Computed values

compound; space group; method; remark; formation energy from the elements [eV/atom]; experiment
W₂Se₃Te; P3m1; LAK; doubtful: it includes the strain energy of another functional's geometry; -0.34; -
Cu3Ag3Sn2In2; Pm; PET-OMat-S (machine-learned potential); -; 0.04; -
InSeS; C2/m; DFT-r2SCAN; doubtful: it includes the strain energy of another functional's geometry; -0.59; -
CoPd₅Si₃ (cobalt palladium silicide); I4̄m2; vdW-DF-cx; -; -0.48; -
La₃CuHfSe₇ (lanthanum copper hafnium selenide); P6₃; DFT-r2SCAN; -; -1.87; -
Ti5Ir; P4/mmm; DFT-PBEsol; -; -0.31; -
Cs2Cu2HfTe4; C222; DFT-PBEsol; -; -0.66; -
Au5Mn2Sb; I4/mmm; DFT (LDA); doubtful: it includes the strain energy of another functional's geometry; 0.18; -
AsTe; Fm3̄m; SCAN; -; 0.09; -
U-Zn-Ga compound UZnGa; P6₃/mmc; TM; -; -0.14; -
VRu₄Ge₃ (vanadium ruthenium germanide); I4/mmm; GAM; -; -0.55; -
AlRuNi2C; P4/mmm; DFT-r2SCAN; -; -0.21; -
CsRbLi₂SnO₄; P1̄; DFT-r2SCAN; -; -1.86; -
Mn-Pt-Pd-Ni compound Mn₂Pt₂PdNi; P4mm; PET-OMat-S (machine-learned potential); -; -0.23; -
TaNi4Al3; P4/mmm; rSCAN; doubtful: it includes the strain energy of another functional's geometry; -0.55; -
Fe-Mn-Co-Pt compound FeMnCo₂Pt₈; P3̄1m; DFT-PBEsol; -; -0.09; -
BaYSe₂Cl; P4/mmm; PET-MAD-S 1.6+D3(BJ) (machine-learned potential); -; -2.36; -
Sn5STe4; C2/m; optB86b-vdW; doubtful: it includes the strain energy of another functional's geometry; -0.36; -
SnAlF₅ (tin aluminum fluoride); Immm; SevenNet-l3i5 (machine-learned potential); -; -3.00; -
TiCo3Al5; Imm2; OFR2; doubtful: it includes the strain energy of another functional's geometry; -0.27; -
Pb₃CdS₄ (lead cadmium sulfide); Pmm2; MS0; doubtful: it includes the strain energy of another functional's geometry; -0.48; -
Zr₃WSe₆ (zirconium tungsten selenide); R3̄; PET-OMat-S (machine-learned potential); -; -1.05; -
Cu3Ti-type Cu₃Sn; -; MS-PBEl; doubtful: it includes the strain energy of another functional's geometry; -0.03; formation enthalpy = -32.8 kJ/mol (orthorhombic Cu3Ti type)
Sr-Ca-Ni-Al compound SrCaNi₂Al₆; Amm2; DFT-HSE06; -; -0.37; -
In₆As₅Sb; P3m1; MACE-MPA-0+D3(BJ) (machine-learned potential); -; -0.15; -
GeSn₃TeSe₃; Amm2; DFT-PBEsol; -; -0.34; -
Ga₄Al₃N₇ (gallium aluminum nitride); R3m; r²SCAN+rVV10; doubtful: it includes the strain energy of another functional's geometry; -0.79; -
KCdCO₃H; P6̄m2; DFT-r2SCAN; -; -1.33; -
Zn₂Fe₃Ge (zinc iron germanide); R3̄m; DFT-PBEsol; -; 0.05; -
LuSc₂InN₄ (lutetium scandium indium nitride); P2/m; MACE-MPA-0 (machine-learned potential); -; -1.40; -
Mn2Fe3Al; P4/mmm; DFT-PBEsol; -; -0.09; -
Hf-Co-Al compound HfCoAl₅; P4/mmm; DFT-r2SCAN; -; -0.45; -